Calculated properties

r²SCAN predicts that Ce incorporated on the In sublattice in bixbyite indium oxide (at the 24d position, 6 × O at ⟨d⟩ = 2.19 Å) has a Q_Bader(Ce), q = +1 of 2.39 e.

r²SCAN predicts that Ce incorporated on the Hf sublattice in hafnium oxide (space group Pca2_1) (remark: this charge state isn't settled) has a Q_Bader(Ce), q = +2 of 2.40 e.